{"compound": "aqueous-phase reaction of Si(OH)3-OH with H3PO4 and H3O⁺ that breaks the Si–O bond", "system": "associative route in 1 M pre-associated etchant with 3 extra explicit solvent waters", "method": "ωB97M-V/C-PCM//B3LYP-D4", "remark": "this method missed its lab check", "Gibbs energy of the reactant complex relative to the separated reactants (25 °C) [kJ/mol]": 15.2, "Gibbs energy of the intermediate relative to the separated reactants (adduct, 25 °C) [kJ/mol]": 42.9, "Gibbs energy of the second transition state relative to the separated reactants (Si-O breaks, 25 °C) [kJ/mol]": 47.9, "Gibbs energy of the product complex relative to the separated reactants (25 °C) [kJ/mol]": 9.3}
{"compound": "oxidation of the Si–Ge bond in SiGe (modeled as the cluster SiH2(GeH3)-GeH3) by H2O2 together with H3O⁺ in water", "system": "3 more explicit waters, c(etchant) = 1 mol/L, etchant preassembled, oxidation in one step", "method": "ωB97M-V/C-PCM//B3LYP-D4", "remark": "this method missed its lab check", "Gibbs energy of the reactant complex relative to the separated reactants (25 °C) [kJ/mol]": 32.3, "Gibbs energy of the transition state relative to the separated reactants (Si-O forms, Ge-O forms, Si-Ge breaks, O-O breaks and 2 H transfers, 25 °C) [kJ/mol]": 137.3, "Gibbs energy of the product complex relative to the separated reactants (25 °C) [kJ/mol]": -403.4}
{"compound": "aqueous Si(OSiH3)2(OH)-OSiH3 + H2PO4⁻ reaction (Si–O cleavage, SiO2 cluster model)", "system": "microsolvated by 3 extra waters, 1 mol/L etchant, associative route", "method": "ωB97M-V/SMD//B3LYP-D4", "remark": "this method missed its lab check", "Gibbs energy of the reactant complex relative to the separated reactants (25 °C) [kJ/mol]": 8.5, "Gibbs energy of the first transition state relative to the separated reactants (Si-O forms, 25 °C) [kJ/mol]": 42.2, "Gibbs energy of the intermediate relative to the separated reactants (adduct, 25 °C) [kJ/mol]": 33.9, "Gibbs energy of the second transition state relative to the separated reactants (Si-O breaks and H transfer, 25 °C) [kJ/mol]": 58.1, "Gibbs energy of the product complex relative to the separated reactants (25 °C) [kJ/mol]": 22.3}
{"compound": "aqueous cleavage of the Si-O bond of Si(OH)3-OSiH3 (a cluster model of SiO2) by water (helped by NH4⁺)", "system": "microsolvated by 3 extra waters, 1 mol/L etchant, associative route", "method": "PBE0-D3(BJ)/SMD//B3LYP-D4", "remark": "this method missed its lab check", "Gibbs energy of the reactant complex relative to the separated reactants (25 °C) [kJ/mol]": 13.2, "Gibbs energy of the first intermediate relative to the separated reactants (adduct, 25 °C) [kJ/mol]": 80.5, "Gibbs energy of the second intermediate relative to the separated reactants (adduct, 25 °C) [kJ/mol]": 80.9, "Gibbs energy of the product complex relative to the separated reactants (25 °C) [kJ/mol]": 29.6}
{"compound": "Ge–H bond scission by OH⁻(aq) in the SiGe model cluster Ge(SiH3)2F–H", "system": "microsolvated by 3 extra waters, 1 mol/L etchant, associative route", "method": "ωB97M-V/SMD//B3LYP-D4", "remark": "this method missed its lab check", "Gibbs energy of the reactant complex relative to the separated reactants (25 °C) [kJ/mol]": 30.3, "Gibbs energy of the intermediate relative to the separated reactants (adduct, 25 °C) [kJ/mol]": -10.6, "Gibbs energy of the second transition state relative to the separated reactants (Ge-H breaks and 2 H transfers, 25 °C) [kJ/mol]": 93.0, "Gibbs energy of the product complex relative to the separated reactants (25 °C) [kJ/mol]": -22.7}
{"compound": "Si–O bond cleavage in SiH2(OH)–OSiH3 (HSQ cluster model) by H3PO4 in aqueous solution", "system": "microsolvated by 3 extra waters, 1 mol/L etchant, associative route", "method": "ωB97M-V/SMD//B3LYP-D4", "remark": "this method missed its lab check", "Gibbs energy of the reactant complex relative to the separated reactants (25 °C) [kJ/mol]": 23.8, "Gibbs energy of the first transition state relative to the separated reactants (Si-O forms, 25 °C) [kJ/mol]": 63.6, "Gibbs energy of the intermediate relative to the separated reactants (adduct, 25 °C) [kJ/mol]": 60.4, "Gibbs energy of the second transition state relative to the separated reactants (Si-O breaks and H transfer, 25 °C) [kJ/mol]": 63.0, "Gibbs energy of the product complex relative to the separated reactants (25 °C) [kJ/mol]": 36.3}
{"compound": "oxidation of SiF3–SnH3 (SiGeSn model cluster) at the Si–Sn bond by CH3COOOH(aq)", "system": "3 extra explicit H2O, [etchant] = 1 M, multistep oxidation pathway", "method": "r2SCAN-D4/SMD//B3LYP-D4", "remark": "this method missed its lab check", "Gibbs energy of the reactant complex relative to the separated reactants (25 °C) [kJ/mol]": 26.9, "Gibbs energy of the first transition state relative to the separated reactants (Si-O forms and 2 H transfers, 25 °C) [kJ/mol]": 25.9, "Gibbs energy of the intermediate relative to the separated reactants (adduct, 25 °C) [kJ/mol]": 4.4, "Gibbs energy of the second transition state relative to the separated reactants (Sn-O forms, Si-Sn breaks, O-O breaks and 2 H transfers, 25 °C) [kJ/mol]": -3.2, "Gibbs energy of the product complex relative to the separated reactants (25 °C) [kJ/mol]": -464.2}
{"compound": "the aqueous cleavage of the Si-Si bond of Si(SiH3)F2-SiH3 (a cluster model of silicon) by HF with acetic acid", "system": "3 further explicit waters, etchant at 1 mol/L, its parts already together, associative path", "method": "PBE0-D3(BJ)/SMD//B3LYP-D4", "remark": "this method missed its lab check", "Gibbs energy of the reactant complex relative to the separated reactants (25 °C) [kJ/mol]": 25.5, "Gibbs energy of the first transition state relative to the separated reactants (Si-F forms and 2 H transfers, 25 °C) [kJ/mol]": 29.4, "Gibbs energy of the first intermediate relative to the separated reactants (adduct, 25 °C) [kJ/mol]": 17.6, "Gibbs energy of the second intermediate relative to the separated reactants (with the bond broken and a new group on the center, 25 °C) [kJ/mol]": 78.9, "Gibbs energy of the product complex relative to the separated reactants (25 °C) [kJ/mol]": -84.1}
{"compound": "Si–N bond cleavage in SiH2(NH2)–NHSiH3 (cluster model of H-rich nitride or polysilazane) by HF with H3O⁺ in aqueous solution", "system": "associative route in 1 M pre-associated etchant with 3 extra explicit solvent waters", "method": "ωB97M-V/C-PCM//B3LYP-D4", "remark": "this method missed its lab check", "Gibbs energy of the reactant complex relative to the separated reactants (25 °C) [kJ/mol]": -30.6, "Gibbs energy of the first intermediate relative to the separated reactants (adduct, 25 °C) [kJ/mol]": -36.1, "Gibbs energy of the second transition state relative to the separated reactants (4 H transfers, 25 °C) [kJ/mol]": -15.5, "Gibbs energy of the second intermediate relative to the separated reactants (adduct, 25 °C) [kJ/mol]": -69.1, "Gibbs energy of the third transition state relative to the separated reactants (Si-F forms and H transfer, 25 °C) [kJ/mol]": -46.0, "Gibbs energy of the third intermediate relative to the separated reactants (adduct, 25 °C) [kJ/mol]": -76.5}
{"compound": "the aqueous cleavage of the Si-N bond of Si(NH2)2(OH)-NHSiH3 (a cluster model of silicon nitride) by HF with H3O⁺", "system": "3 further explicit waters, etchant at 1 mol/L, its parts already together, associative path", "method": "ωB97M-V/C-PCM//B3LYP-D4", "remark": "this method missed its lab check", "Gibbs energy of the reactant complex relative to the separated reactants (25 °C) [kJ/mol]": -30.9, "Gibbs energy of the first transition state relative to the separated reactants (Si-F forms and H transfer, 25 °C) [kJ/mol]": -20.6, "Gibbs energy of the first intermediate relative to the separated reactants (adduct, 25 °C) [kJ/mol]": -53.7, "Gibbs energy of the second intermediate relative to the separated reactants (adduct, 25 °C) [kJ/mol]": -116.0, "Gibbs energy of the third transition state relative to the separated reactants (Si-O forms, 25 °C) [kJ/mol]": -93.4, "Gibbs energy of the third intermediate relative to the separated reactants (adduct, 25 °C) [kJ/mol]": -100.6}
{"compound": "aqueous cleavage of the Si-C bond of Si(OH)3-CH2NH2 (a cluster model of a low-k film, as made or after a plasma) by acid hydrolysis with H3O⁺", "system": "microsolvated by 3 extra waters, 1 mol/L etchant, associative route", "method": "PBE0-D3(BJ)/SMD//B3LYP-D4", "remark": "this method missed its lab check", "Gibbs energy of the reactant complex relative to the separated reactants (25 °C) [kJ/mol]": -46.6, "Gibbs energy of the first transition state relative to the separated reactants (Si-O forms, 25 °C) [kJ/mol]": -0.5, "Gibbs energy of the intermediate relative to the separated reactants (adduct, 25 °C) [kJ/mol]": -2.2, "Gibbs energy of the second transition state relative to the separated reactants (Si-C breaks and 2 H transfers, 25 °C) [kJ/mol]": 113.6, "Gibbs energy of the product complex relative to the separated reactants (25 °C) [kJ/mol]": -150.0}
{"compound": "Y–O bond cleavage in YCl2(H2O)-OY(OH)2(H2O) (a cluster model of Y2O3) by H3PO4 in aqueous solution", "system": "3 extra explicit H2O, [etchant] = 1 M, incoming ligand coordinates to the metal first", "method": "LC-ωPBE-D3(BJ)/SMD//B3LYP-D4", "remark": "this method missed its lab check; includes the metal's uptake of water; the metal may hold too few waters; forms with a further bridge, which can be much lower, were left out", "Gibbs energy of the reactant complex relative to the separated reactants (25 °C) [kJ/mol]": -136.9, "Gibbs energy of the first transition state relative to the separated reactants (Y-O forms, 25 °C) [kJ/mol]": -129.3, "Gibbs energy of the first intermediate relative to the separated reactants (with the bond whole and a new group other than water on the metal, 25 °C) [kJ/mol]": -184.2, "Gibbs energy of the second transition state relative to the separated reactants (H transfer, 25 °C) [kJ/mol]": -145.1, "Gibbs energy of the second intermediate relative to the separated reactants (with the bond whole and a new group other than water on the metal, 25 °C) [kJ/mol]": -145.4, "Gibbs energy of the third transition state relative to the separated reactants (Y-O breaks, 25 °C) [kJ/mol]": -138.6}
{"compound": "HF/H3PO4-induced Si–O scission in Si(OH)3-OSi(OH)3 (a cluster mimicking SiO2) in aqueous medium", "system": "associative route in 1 M pre-associated etchant with 3 extra explicit solvent waters", "method": "r2SCAN-D4/SMD//B3LYP-D4", "remark": "this method missed its lab check", "Gibbs energy of the reactant complex relative to the separated reactants (25 °C) [kJ/mol]": 3.8, "Gibbs energy of the first transition state relative to the separated reactants (Si-F forms and H transfer, 25 °C) [kJ/mol]": 47.2, "Gibbs energy of the first intermediate relative to the separated reactants (adduct, 25 °C) [kJ/mol]": 19.8, "Gibbs energy of the second intermediate relative to the separated reactants (adduct, 25 °C) [kJ/mol]": 22.7, "Gibbs energy of the third transition state relative to the separated reactants (Si-O breaks, 25 °C) [kJ/mol]": 31.6, "Gibbs energy of the product complex relative to the separated reactants (25 °C) [kJ/mol]": -6.8}
{"compound": "aqueous Si-O scission with H2O2 as the etching species (no O-O cleavage, Si(OH)3-OSiH3 cluster for SiO2)", "system": "microsolvated by 3 extra waters, 1 mol/L etchant, associative route", "method": "ωB97M-V/SMD//B3LYP-D4", "remark": "this method missed its lab check", "Gibbs energy of the reactant complex relative to the separated reactants (25 °C) [kJ/mol]": 20.3, "Gibbs energy of the intermediate relative to the separated reactants (adduct, 25 °C) [kJ/mol]": 78.9, "Gibbs energy of the second transition state relative to the separated reactants (Si-O breaks and H transfer, 25 °C) [kJ/mol]": 89.8, "Gibbs energy of the product complex relative to the separated reactants (25 °C) [kJ/mol]": 46.7}
{"compound": "aqueous oxidation of the Si-B bond of SiH2(OH)-BH3⁻ (a cluster model of boron-doped silicon) by H2O2", "system": "etchant conc. 1 M, single-step oxidation, 3 added explicit H₂O", "method": "LC-ωPBE-D3(BJ)/SMD//B3LYP-D4", "remark": "this method missed its lab check", "Gibbs energy of the reactant complex relative to the separated reactants (25 °C) [kJ/mol]": 25.6, "Gibbs energy of the transition state relative to the separated reactants (Si-O forms, B-O forms, Si-B breaks, O-O breaks and H transfer, 25 °C) [kJ/mol]": 171.1, "Gibbs energy of the product complex relative to the separated reactants (25 °C) [kJ/mol]": -454.6}
{"compound": "aqueous Si(OH)3-OSi(OH)3 + OH⁻ reaction (Si–O cleavage, SiO2 cluster model)", "system": "microsolvated by 3 extra waters, 1 mol/L etchant, associative route", "method": "LC-ωPBE-D3(BJ)/SMD//B3LYP-D4", "remark": "this method missed its lab check", "Gibbs energy of the reactant complex relative to the separated reactants (25 °C) [kJ/mol]": -22.0, "Gibbs energy of the first transition state relative to the separated reactants (Si-O forms and H transfer, 25 °C) [kJ/mol]": 21.2, "Gibbs energy of the intermediate relative to the separated reactants (adduct, 25 °C) [kJ/mol]": 3.0, "Gibbs energy of the second transition state relative to the separated reactants (Si-O breaks, 25 °C) [kJ/mol]": 23.3, "Gibbs energy of the product complex relative to the separated reactants (25 °C) [kJ/mol]": -11.1}
{"compound": "aqueous reaction between the HF2⁻ anion and Si(OH)3-CH2SiH3 (a cluster analogue of SiC or SiCO) that breaks the Si–C linkage", "system": "no further explicit waters, etchant at 1 mol/L, associative path", "method": "DLPNO-CCSD(T)/CBS//B3LYP-D4 plus ωB97M-V/SMD solvation", "remark": "this method missed its lab check; with so few waters the separated reactants lie too high, so the etchant seems too reactive", "Gibbs energy of the reactant complex relative to the separated reactants (25 °C) [kJ/mol]": -2.7, "Gibbs energy of the first transition state relative to the separated reactants (Si-F forms, 25 °C) [kJ/mol]": 38.8, "Gibbs energy of the intermediate relative to the separated reactants (adduct, 25 °C) [kJ/mol]": 20.8, "Gibbs energy of the second transition state relative to the separated reactants (Si-C breaks and H transfer, 25 °C) [kJ/mol]": 119.1, "Gibbs energy of the product complex relative to the separated reactants (25 °C) [kJ/mol]": -112.4}
{"compound": "reaction in which aqueous peracetic acid oxidizes the silicon–hydrogen bond of the Si(GeH3)F2-H cluster model for SiGe", "system": "3 extra explicit H2O, [etchant] = 1 M, multistep oxidation pathway", "method": "ωB97M-V/C-PCM//B3LYP-D4", "remark": "this method missed its lab check", "Gibbs energy of the reactant complex relative to the separated reactants (25 °C) [kJ/mol]": 30.5, "Gibbs energy of the first transition state relative to the separated reactants (Si-O forms and H transfer, 25 °C) [kJ/mol]": 38.7, "Gibbs energy of the intermediate relative to the separated reactants (adduct, 25 °C) [kJ/mol]": 47.6, "Gibbs energy of the second transition state relative to the separated reactants (H-O forms, Si-H breaks, O-O breaks and H transfer, 25 °C) [kJ/mol]": 90.1, "Gibbs energy of the product complex relative to the separated reactants (25 °C) [kJ/mol]": -434.6}
{"compound": "Ge–O bond cleavage in Ge(OH)2F-OGe(OH)3 (a cluster model of GeO2) by H3PO4 in aqueous solution", "system": "microsolvated by 3 extra waters, 1 mol/L etchant, associative route", "method": "r2SCAN-D4/SMD//B3LYP-D4", "remark": "this method missed its lab check", "Gibbs energy of the reactant complex relative to the separated reactants (25 °C) [kJ/mol]": -9.8, "Gibbs energy of the first transition state relative to the separated reactants (Ge-O forms, 25 °C) [kJ/mol]": -1.7, "Gibbs energy of the first intermediate relative to the separated reactants (adduct, 25 °C) [kJ/mol]": -23.7, "Gibbs energy of the second transition state relative to the separated reactants (H transfer, 25 °C) [kJ/mol]": -3.8, "Gibbs energy of the second intermediate relative to the separated reactants (adduct, 25 °C) [kJ/mol]": -6.8, "Gibbs energy of the third transition state relative to the separated reactants (Ge-O breaks, 25 °C) [kJ/mol]": 21.2}
{"compound": "OH⁻-mediated Si–O bond scission in aqueous Si(CH3)3-OSi(OH)3 (a molecular model of a silylated oxide or low-dielectric-constant film)", "system": "microsolvated by 3 extra waters, 1 mol/L etchant, associative route", "method": "ωB97M-V/SMD//B3LYP-D4", "remark": "this method missed its lab check", "Gibbs energy of the reactant complex relative to the separated reactants (25 °C) [kJ/mol]": -10.4, "Gibbs energy of the first transition state relative to the separated reactants (Si-O forms, 25 °C) [kJ/mol]": 69.1, "Gibbs energy of the intermediate relative to the separated reactants (adduct, 25 °C) [kJ/mol]": 59.1, "Gibbs energy of the second transition state relative to the separated reactants (Si-O breaks, 25 °C) [kJ/mol]": 65.8, "Gibbs energy of the product complex relative to the separated reactants (25 °C) [kJ/mol]": 2.8}
{"compound": "the aqueous cleavage of the Si-O bond of Si(OSiH3)2(CH3)-OSiH3 (a cluster model of a low-k organosilicate) by HF with acetic acid", "system": "3 further explicit waters, etchant at 1 mol/L, its parts already together, associative path", "method": "r2SCAN-D4/SMD//B3LYP-D4", "remark": "this method missed its lab check", "Gibbs energy of the reactant complex relative to the separated reactants (25 °C) [kJ/mol]": 28.5, "Gibbs energy of the first transition state relative to the separated reactants (Si-F forms and 2 H transfers, 25 °C) [kJ/mol]": 66.4, "Gibbs energy of the first intermediate relative to the separated reactants (adduct, 25 °C) [kJ/mol]": 60.6, "Gibbs energy of the second transition state relative to the separated reactants (H transfer, 25 °C) [kJ/mol]": 58.6, "Gibbs energy of the second intermediate relative to the separated reactants (adduct, 25 °C) [kJ/mol]": 52.0, "Gibbs energy of the product complex relative to the separated reactants (25 °C) [kJ/mol]": 23.6}
{"compound": "Si nitride Si-N bond cleavage by F⁻ (Si(NHSiH3)2F-NHSiH3 cluster, water as solvent)", "system": "microsolvated by 3 extra waters, 1 mol/L etchant, associative route", "method": "r2SCAN-D4/SMD//B3LYP-D4", "remark": "this method missed its lab check", "Gibbs energy of the reactant complex relative to the separated reactants (25 °C) [kJ/mol]": 19.1, "Gibbs energy of the first transition state relative to the separated reactants (Si-O forms and H transfer, 25 °C) [kJ/mol]": 60.2, "Gibbs energy of the first intermediate relative to the separated reactants (adduct, 25 °C) [kJ/mol]": 31.9, "Gibbs energy of the second transition state relative to the separated reactants (2 H transfers, 25 °C) [kJ/mol]": 55.0, "Gibbs energy of the second intermediate relative to the separated reactants (adduct, 25 °C) [kJ/mol]": 25.3, "Gibbs energy of the third transition state relative to the separated reactants (Si-F forms, 25 °C) [kJ/mol]": 72.7}
{"compound": "Si–Ge bond oxidation in SiH2(GeH3)-GeH3 (SiGe model cluster) by aqueous ClO⁻", "system": "3 extra explicit H2O, [etchant] = 1 M, multistep oxidation pathway", "method": "ωB97M-V/C-PCM//B3LYP-D4", "remark": "this method missed its lab check", "Gibbs energy of the reactant complex relative to the separated reactants (25 °C) [kJ/mol]": 43.0, "Gibbs energy of the first transition state relative to the separated reactants (Si-O forms, 25 °C) [kJ/mol]": 43.3, "Gibbs energy of the intermediate relative to the separated reactants (adduct, 25 °C) [kJ/mol]": 37.1, "Gibbs energy of the second transition state relative to the separated reactants (Ge-O forms, Si-Ge breaks and O-Cl breaks, 25 °C) [kJ/mol]": 55.0, "Gibbs energy of the product complex relative to the separated reactants (25 °C) [kJ/mol]": -369.3}
{"compound": "oxidation of the Ge–Si bond in SiGe (modeled by the cluster Ge(SiH3)(OH)2-SiH3) by H2O2 combined with NH3 in aqueous solution", "system": "microsolvated by 3 additional waters, 1 M etchant with its components preassociated, oxidation via a stepwise route", "method": "LC-ωPBE-D3(BJ)/SMD//B3LYP-D4", "remark": "this method missed its lab check", "Gibbs energy of the reactant complex relative to the separated reactants (25 °C) [kJ/mol]": 21.0, "Gibbs energy of the first transition state relative to the separated reactants (Si-O forms and H transfer, 25 °C) [kJ/mol]": 39.7, "Gibbs energy of the first intermediate relative to the separated reactants (with the bond whole, 25 °C) [kJ/mol]": 43.2, "Gibbs energy of the second transition state relative to the separated reactants (Ge-Si breaks, 25 °C) [kJ/mol]": 71.8, "Gibbs energy of the second intermediate relative to the separated reactants (with the bond broken and nothing in its place, 25 °C) [kJ/mol]": 46.4, "Gibbs energy of the third transition state relative to the separated reactants (Ge-O forms, Si-O forms and O-O breaks, 25 °C) [kJ/mol]": 106.9}
{"compound": "the aqueous oxidation of the Ge-Si bond of GeH2(SiH3)-SiH3 (a cluster model of SiGe) by HO2⁻", "system": "no further explicit waters, etchant at 1 mol/L, multistep oxidation", "method": "ωB97M-V/C-PCM//B3LYP-D4", "remark": "this method missed its lab check; with so few waters the separated reactants lie too high, so the etchant seems too reactive", "Gibbs energy of the reactant complex relative to the separated reactants (25 °C) [kJ/mol]": 29.6, "Gibbs energy of the first transition state relative to the separated reactants (Si-O forms, 25 °C) [kJ/mol]": 25.1, "Gibbs energy of the intermediate relative to the separated reactants (with the bond whole, 25 °C) [kJ/mol]": -49.9, "Gibbs energy of the second transition state relative to the separated reactants (Ge-O forms, Ge-Si breaks and O-O breaks, 25 °C) [kJ/mol]": -17.0, "Gibbs energy of the product complex relative to the separated reactants (25 °C) [kJ/mol]": -444.9}
{"compound": "the aqueous oxidation of the Si-Si bond of Si(SiH3)2(OH)-SiH3 (a cluster model of silicon) by peracetic acid with HF", "system": "3 further explicit waters, etchant at 1 mol/L, its parts already together, multistep oxidation", "method": "ωB97M-V/SMD//B3LYP-D4", "remark": "this method missed its lab check", "Gibbs energy of the reactant complex relative to the separated reactants (25 °C) [kJ/mol]": 20.7, "Gibbs energy of the first transition state relative to the separated reactants (Si-O forms and H transfer, 25 °C) [kJ/mol]": 87.9, "Gibbs energy of the intermediate relative to the separated reactants (adduct, 25 °C) [kJ/mol]": 78.2, "Gibbs energy of the second transition state relative to the separated reactants (Si-O forms, Si-Si breaks and O-O breaks, 25 °C) [kJ/mol]": 87.5, "Gibbs energy of the product complex relative to the separated reactants (25 °C) [kJ/mol]": -505.4}
{"compound": "water-induced Si–N bond scission in aqueous Si(NH2)3-NHCH3 (a molecular model of SiCN)", "system": "3 additional explicit water molecules, pure water, associative mechanism", "method": "DLPNO-CCSD(T)/CBS//B3LYP-D4 plus ωB97M-V/SMD solvation", "remark": "this method missed its lab check", "Gibbs energy of the reactant complex relative to the separated reactants (25 °C) [kJ/mol]": 10.9, "Gibbs energy of the first transition state relative to the separated reactants (Si-O forms, 25 °C) [kJ/mol]": 70.5, "Gibbs energy of the intermediate relative to the separated reactants (adduct, 25 °C) [kJ/mol]": -10.9, "Gibbs energy of the second transition state relative to the separated reactants (Si-N breaks, 25 °C) [kJ/mol]": -3.2, "Gibbs energy of the product complex relative to the separated reactants (25 °C) [kJ/mol]": -56.5}
{"compound": "aqueous-phase Si–N bond breaking by H3PO4 in silicon nitride modeled by the Si(NH2)3-NHSi(NH2)3 cluster", "system": "microsolvated by 3 extra waters, 1 mol/L etchant, associative route", "method": "PBE0-D3(BJ)/SMD//B3LYP-D4", "remark": "this method missed its lab check", "Gibbs energy of the reactant complex relative to the separated reactants (25 °C) [kJ/mol]": -38.9, "Gibbs energy of the first transition state relative to the separated reactants (Si-O forms, 25 °C) [kJ/mol]": -12.5, "Gibbs energy of the first intermediate relative to the separated reactants (adduct, 25 °C) [kJ/mol]": -72.5, "Gibbs energy of the second transition state relative to the separated reactants (H transfer, 25 °C) [kJ/mol]": -46.2, "Gibbs energy of the second intermediate relative to the separated reactants (adduct, 25 °C) [kJ/mol]": -65.8, "Gibbs energy of the third transition state relative to the separated reactants (Si-N breaks, 25 °C) [kJ/mol]": -50.9}
{"compound": "Si-N bond-breaking reaction in wet etching of silicon nitride (modeled as a Si(NHSiH3)2(OH)-NHSiH3 cluster) by aqueous OH⁻ with N(CH3)4⁺", "system": "associative route in 1 M pre-associated etchant with 3 extra explicit solvent waters", "method": "LC-ωPBE-D3(BJ)/SMD//B3LYP-D4", "remark": "this method missed its lab check", "Gibbs energy of the reactant complex relative to the separated reactants (25 °C) [kJ/mol]": -14.5, "Gibbs energy of the first transition state relative to the separated reactants (Si-O forms, 25 °C) [kJ/mol]": 46.1, "Gibbs energy of the first intermediate relative to the separated reactants (adduct, 25 °C) [kJ/mol]": 17.0, "Gibbs energy of the second transition state relative to the separated reactants (H transfer, 25 °C) [kJ/mol]": 45.7, "Gibbs energy of the second intermediate relative to the separated reactants (adduct, 25 °C) [kJ/mol]": 41.5, "Gibbs energy of the product complex relative to the separated reactants (25 °C) [kJ/mol]": -35.2}
{"compound": "Si–C cleavage reaction of Si(OH)3-C(SiH3)3 (a cluster modeling SiC or SiCO) with HF in water", "system": "microsolvated by 3 extra waters, 1 mol/L etchant, associative route", "method": "PBE0-D3(BJ)/SMD//B3LYP-D4", "remark": "this method missed its lab check", "Gibbs energy of the reactant complex relative to the separated reactants (25 °C) [kJ/mol]": 12.9, "Gibbs energy of the first transition state relative to the separated reactants (Si-F forms, 25 °C) [kJ/mol]": 76.3, "Gibbs energy of the first intermediate relative to the separated reactants (adduct, 25 °C) [kJ/mol]": 41.4, "Gibbs energy of the second intermediate relative to the separated reactants (with the bond broken and a new group on the center, 25 °C) [kJ/mol]": 88.9, "Gibbs energy of the third transition state relative to the separated reactants (3 H transfers, 25 °C) [kJ/mol]": 96.7, "Gibbs energy of the product complex relative to the separated reactants (25 °C) [kJ/mol]": -69.4}
{"compound": "the aqueous cleavage of the Si-N bond of Si(OH)3-NHSiH3 (a cluster model of silicon nitride) by H3PO4", "system": "3 further explicit waters, etchant at 1 mol/L, associative path", "method": "PBE0-D3(BJ)/SMD//B3LYP-D4", "remark": "this method missed its lab check", "Gibbs energy of the reactant complex relative to the separated reactants (25 °C) [kJ/mol]": 17.3, "Gibbs energy of the first transition state relative to the separated reactants (Si-O forms, 25 °C) [kJ/mol]": 39.0, "Gibbs energy of the intermediate relative to the separated reactants (adduct, 25 °C) [kJ/mol]": 2.2, "Gibbs energy of the second transition state relative to the separated reactants (Si-N breaks, 25 °C) [kJ/mol]": 18.0, "Gibbs energy of the product complex relative to the separated reactants (25 °C) [kJ/mol]": -43.1}
{"compound": "the aqueous cleavage of the Si-O bond of Si(CH3)(OH)2-OH (a cluster model of a low-k organosilicate) by F⁻", "system": "3 further explicit waters, etchant at 1 mol/L, associative path", "method": "DLPNO-CCSD(T)/CBS//B3LYP-D4 plus ωB97M-V/SMD solvation", "remark": "this method missed its lab check", "Gibbs energy of the reactant complex relative to the separated reactants (25 °C) [kJ/mol]": 7.2, "Gibbs energy of the first transition state relative to the separated reactants (Si-F forms, 25 °C) [kJ/mol]": 60.3, "Gibbs energy of the intermediate relative to the separated reactants (adduct, 25 °C) [kJ/mol]": 43.2, "Gibbs energy of the second transition state relative to the separated reactants (Si-O breaks and H transfer, 25 °C) [kJ/mol]": 86.4, "Gibbs energy of the product complex relative to the separated reactants (25 °C) [kJ/mol]": 31.0}